With DFT (PBEsol), we obtain for C6Si5Sn [P3m1] a formation energy from the elements of -0.01 eV/atom.
Calculations on LaAu2Cd2 [I4/mmm] with SOGGA yield a formation energy from the elements of -0.50 eV/atom.
With DFT (r2SCAN), we obtain for Ti2C [Pbcn] a formation energy from the elements of -0.73 eV/atom.
With DFT (PBEsol), we obtain for InSc3Se6Tl2 [C2/m] a formation energy from the elements of -1.23 eV/atom.